Computed values

Calculations on TiSSe (space group P63mc, #186) with PBE+D3(BJ) yield a density of 4.454 g cm⁻³, a mean nearest-neighbour (NN) spacing of 2.467 Å, a unit-cell parameter a of 3.378 Å, a c-axis lattice parameter of 11.99 Å and an average distance from the Ti site to its 6 nearest neighbors of 2.495 Å.
With r2SCAN, we obtain for KNbSe3 (space group R3m, #160) a density of 4.425 g cm⁻³, a mean nearest-neighbour (NN) spacing of 2.631 Å, a unit-cell parameter a of 7.232 Å, a c-axis lattice parameter of 9.170 Å and an average distance from the Se site to its 2 nearest neighbors of 2.630 Å.
With PBE+D3(BJ), we obtain for V2S3Se (space group P-6m2) a density of 4.474 g cm⁻³, a mean nearest-neighbour (NN) spacing of 2.361 Å, a unit-cell parameter a of 3.172 Å, a c-axis lattice parameter of 23.60 Å and an average distance from the V site to its 6 nearest neighbors of 2.374 Å.
With rVV10, we obtain for SnReS3Se (space group P3m1, #156) a density of 6.021 g cm⁻³, a mean nearest-neighbour (NN) spacing of 2.547 Å, a unit-cell parameter a of 3.625 Å, a c-axis lattice parameter of 11.63 Å and an average distance from the Re site to its 6 nearest neighbors of 2.467 Å.